DFT results

Task: estimate the r2SCAN+rVV10 result for polar orthorhombic (Pca21) ZrO2 with In on 3.12% of the cation sites and Ta on 3.12% of the cation sites (stress-free, one quasi-random Zr30InTaO64 cell, uniform polarization reversal with the polar and spacer layers swapping roles) (remark: not checked against measurements).
Answer: energy of the reversed state relative to the start, with the dopants left in place -0.4 meV per formula unit and spontaneous polarization (half the charge switched along c) 53.5 μC/cm²

Q: What does BEEF-vdW + harmonic transition-state theory on rescaled rev-vdW-DF2 geometries and vibrations give for outward diffusion of N at the Si-terminated tetragonal MoSi2(112) surface (the most weakly bound atom of an adsorbed layer of 4.8 N atoms/nm² (4 per cell), with the others left on the surface, from its most stable site up to 2.15 Å deep to that on the surface) (remark: not checked against measurements)?
A: The log10 of the rate constant in s⁻¹ (200 °C) is 9.2, the log10 of the rate constant in s⁻¹ (300 °C) is 9.9 and the log10 of the rate constant in s⁻¹ (400 °C) is 10.4.

Task: estimate the r2SCAN+rVV10 result for the etch step *W + *O → WO(g) (the W is an adatom, and takes O from the terrace) on W(110) + 0.9 O nm⁻² (terrace) (1.13 nm² surface cell) (remark: its electronic state is in doubt).
Answer: zero-point correction to the reaction energy (to the separated products) -0.04 eV

Task: estimate the HSE06 on r2SCAN geometries result for an O atom (bonded to 1 In and 3 Zn; 3.43 Å from the defect) at an O vacancy (charge +2; the missing O was bonded to 3 In and 1 Zn; nearest metals In at 2.2 Å, Zn at 2.3 Å, In at 2.4 Å, In at 2.6 Å and Ga at 3.1 Å) in amorphous InGaZnO4 (remark: such values missed their lab check; a learned potential made the glass).
Answer: quadrupole coupling C_Q of ¹⁷O -1.56 MHz

Q: What does rev-vdW-DF2//r2SCAN+rVV10 give for initially clean Al(110) after adsorption of 6.7 N atoms per nm² (0.90 nm² surface cell) (remark: a rebuilt layer, which a real surface needn't reach; r2SCAN+rVV10 missed its lab check on level shifts)?
A: The work function is 4.52 eV and the change in work function from the unmodified surface is 0.26 eV.

Task: estimate the r2SCAN on HSE06 geometries result for a P substitutional on Al in aluminum nitride (charge +1, spin 1/2, about Cs symmetry, nucleus: N with 1 P at 1.75 Å and 3 Al at 1.93 to 1.96 Å, 1.75 Å from the atom with the most spin) (remark: this charge is never the stable one).
Answer: quadrupole coupling eQVzz/h of ¹⁴N 2.33 MHz and net spin on the atom (in its Voronoi cell) 0.088 electrons

Task: estimate the r2SCAN+rVV10 result for a 2-atom Rh cluster on TiN(111), with a full layer of O in the places of the next N, and H on one O in three (most stable isomer lying flat on the surface) (remark: an idealized termination).
Answer: shortest Rh-Rh distance within the cluster 2.29 Å, shortest distance to a surface O atom 2.10 Å, net Bader charge on the cluster 0.22 e, net Hirshfeld spin moment on the cluster 3.6 μB and adhesion energy against the free cluster frozen in this shape (positive if bound) 1.94 eV

Task: estimate the r2SCAN result for a free-standing 0.95 nm diameter [110] nanowire of CuAl2 (space group I4/mcm) (42 atoms per repeat, as Al28Cu14).
Answer: density of states at the Fermi level 0.341 states/(eV atom)